DFT results

* SrCO3 [Ama2], (110) surface, 10.7 Å film: r²SCAN+D4 CBM depth below vacuum 0.89 eV
* orthorhombic AgCu7 [Cmmm], neutral silver-on-copper antisite (Ag_Cu) (site 2 of 3), supercell size: 32 atoms: BLYP electronic density of states near the Fermi level (within about 0.4 eV) 0.272 states/eV per atom